Computed values

rSCAN predicts that SrNi2Ge2 (I4/mmm) has an electronic density of states near the Fermi level (within about 0.2 eV) of 0.595 states/eV per atom.
MS2 predicts that ordered Ba0.5Sr0.5Bi3 (P4/mmm) (uniaxial [100] strain of -3%) has an electronic density of states near the Fermi level (within about 0.2 eV) of 0.535 states/eV per atom.
DFT (PBE) predicts that NbVO4 (I-4m2) (uniaxial [001] strain of -2.25%) has an electronic density of states near the Fermi level (within about 0.2 eV) of 0.584 states/eV per atom, a spin polarization ratio near the Fermi energy of 90.32 %, a max. atomic spin moment m_s of 1.693 μB, a strain-induced change in total energy of 2.502 meV/atom and a stress along the uniaxial loading direction (positive for tension) of -2.047 GPa.
WC predicts that AgIr (P-6m2) (in the CoAg lattice) has an electronic density of states near the Fermi level (within about 0.2 eV) of 1.220 states/eV per atom and an average electron speed at the Fermi level of 3.177 10⁵ m/s.
DFT (LDA) predicts that WTi3Si4 (Pm) has an electronic density of states near the Fermi level (within about 0.2 eV) of 0.569 states/eV per atom.
DFT (PBEsol) gives Al2LaGe2 (P-3m1) an electronic density of states near the Fermi level (within about 0.2 eV) of 0.363 states/eV per atom, an orientationally averaged unscreened plasma frequency of 4.394 eV, an intraband plasma energy for polarisation parallel to the basal plane of 5.176 eV, an unscreened plasma frequency along c of 2.083 eV, a mean ρ_0 × λ over crystal directions of 17.79 10⁻¹⁶ Ω m² and an in-plane ρλ product of 13.20 10⁻¹⁶ Ω m².
r²SCAN+D3(BJ) gives Ti3NbSi4 (Pmmm) an electronic density of states near the Fermi level (within about 0.2 eV) of 0.526 states/eV per atom.
LDA (VWN) gives B1 scandium nitride an electronic density of states near the Fermi level (within about 0.2 eV) of 0.032 states/eV per atom.
DFT (PBE) gives NiCo3B2 (Fmm2) (+1.5% strain along [010], no Poisson relaxation) an electronic density of states near the Fermi level (within about 0.2 eV) of 1.200 states/eV per atom, a spin polarization ratio near the Fermi energy of -52.62 %, a max. atomic spin moment m_s of 0.899 μB, a strain-induced change in total energy of 2.261 meV/atom and a stress along the uniaxial loading direction (positive for tension) of 5.806 GPa.
PBE+SOC predicts that ordered Ta0.5Nb0.5 (Cmmm) (in the TaW lattice) has an electronic density of states near the Fermi level (within about 0.2 eV) of 1.346 states/eV per atom and an average electron speed at the Fermi level of 5.405 10⁵ m/s.
DFT (PBE) gives CrBaSb2 (I4/mmm) (uniaxial [001] strain of +1.6%) an electronic density of states near the Fermi level (within about 0.2 eV) of 0.697 states/eV per atom and a max. atomic spin moment m_s of 3.868 μB.
DFT (PBE) predicts that TaMoC2 (P4/mmm) has an electronic density of states near the Fermi level (within about 0.2 eV) of 0.454 states/eV per atom and an average electron speed at the Fermi level of 6.962 10⁵ m/s.
DFT (PBEsol) gives Sn2CoAu (Pmma) an electronic density of states near the Fermi level (within about 0.2 eV) of 0.498 states/eV per atom.
DFT (r2SCAN) predicts that SnNbSr2O6 (I4/m) has an electronic density of states near the Fermi level (within about 0.2 eV) of 0.209 states/eV per atom.
DFT (r2SCAN) predicts that CuGeO2 (P4/nmm) (under 7.5 GPa pressure) has an electronic density of states near the Fermi level (within about 0.2 eV) of 0.287 states/eV per atom.
DFT (r2SCAN) predicts that ScNb3 (P2/m) (-1% uniaxial strain along [100]) has an electronic density of states near the Fermi level (within about 0.2 eV) of 1.246 states/eV per atom.
DFT (PBEsol) gives rock-salt ZrC (Fm-3m) (at 5 GPa) an electronic density of states near the Fermi level (within about 0.2 eV) of 0.152 states/eV per atom, an average electron speed at the Fermi level of 5.602 10⁵ m/s, an orientationally averaged unscreened plasma frequency of 3.239 eV and a mean ρ_0 × λ over crystal directions of 30.36 10⁻¹⁶ Ω m².
DFT (r2SCAN) predicts that NbHfN2 (P4/mmm) has an electronic density of states near the Fermi level (within about 0.2 eV) of 0.433 states/eV per atom and an average electron speed at the Fermi level of 8.439 10⁵ m/s.
PBEsol+SOC predicts that indium bismuthide (P4/nmm) has an electronic density of states near the Fermi level (within about 0.2 eV) of 0.192 states/eV per atom and an average electron speed at the Fermi level of 4.841 10⁵ m/s.
DFT (PBE) predicts that TaCSi (Fdd2) (under 1.5 GPa pressure) has an electronic density of states near the Fermi level (within about 0.2 eV) of 0.437 states/eV per atom.
DFT (PBEsol) predicts that palladium diarsenide (I4/mmm) ((001) biaxial strain, ε_∥ = +2.4%, ε_⊥ = 0) has an electronic density of states near the Fermi level (within about 0.2 eV) of 0.425 states/eV per atom and an average electron speed at the Fermi level of 7.695 10⁵ m/s.
DFT (PBEsol) predicts that Ga2Na (I4/mmm) has an electronic density of states near the Fermi level (within about 0.2 eV) of 0.280 states/eV per atom and an average electron speed at the Fermi level of 9.675 10⁵ m/s.
DFT (PBEsol) gives BiAuAg2 (F-43m) an electronic density of states near the Fermi level (within about 0.2 eV) of 0.492 states/eV per atom and an average electron speed at the Fermi level of 7.060 10⁵ m/s.
DFT (PBE) gives TiVSi2 (Pmmm) an electronic density of states near the Fermi level (within about 0.2 eV) of 0.727 states/eV per atom and an average electron speed at the Fermi level of 3.752 10⁵ m/s.